Simulation summary

Within DFT (r2SCAN), BiNi2InO6 (R3) is found to have an energy of formation of -1.3 eV/atom.